According to DFT-r2SCAN, Bᵢ in titanium nitride (TiN) (space group Fm-3m) (lowest-energy site, B coordinated by 3 N and 1 Ti) has a shortest B-N distance of 1.52 Å, a shortest B-Ti distance of 1.96 Å and a distance of B from the nearest ideal Ti site of 1.46 Å.
According to ωB97X-D3(BJ), gaseous B(NHMe)3⁺ (doublet, cation of: tris(methylamino)borane) has a shortest B-N distance (center to ligand) of 1.407 Å, a longest B-N distance (center to ligand) of 1.493 Å, a smallest N-B-N angle of 117 degrees and a largest N-B-N angle of 126 degrees.
At the DFT-r2SCAN level, an ordered alloy with B on 1 of 8 Al sites in AlN (space group P63mc) (wurtzite structure, neutral Al7BN8 cell of symmetry P3m1, in tension along [0001], other stresses relaxed) shows a shortest B-N distance (among the unstrained crystal's neighbours, at the highest stress) of 1.65 Å, a longest B-N distance (among the unstrained crystal's neighbours, at the highest stress) of 1.97 Å, a shortest Al-N distance (among the unstrained crystal's neighbours, at the highest stress) of 1.86 Å and a longest Al-N distance (among the unstrained crystal's neighbours, at the highest stress) of 2.05 Å.
According to r2SCAN+rVV10, boron nitride (BN) (space group P6₃/mmc) (layered hexagonal structure, in tension along [0001], other stresses relaxed) has a shortest B-N distance (among the unstrained crystal's neighbours, at the highest stress) of 1.44 Å and a longest B-N distance (among the unstrained crystal's neighbours, at the highest stress) of 1.44 Å.